Compound, Space group, System, Theory, "MLIP work of adhesion Wad with Cu(111) (MLIP-relaxed structure, no DFT relaxation) [J/m2]", "Wetting ratio Wad/2γ with Cu(111) (ML potential at its own optimized geometry, not DFT-optimized)"
Ga2Ir3Zn, "P4/mmm, tetragonal", partner: Cu(111), "a learned potential, on a structure that it relaxed and DFT didn't", 3.34, 0.94